Simulation summary

According to r²SCAN, La₃Y₃Al₂₂ [#8] has an elastic constant (C11) of 143 GPa, an elastic constant (C12) of 53.5 GPa, an elastic constant (C13) of 34.1 GPa, an elastic constant (C22) of 128 GPa, an elastic constant (C23) of 52.4 GPa and an elastic constant (C33) of 146 GPa.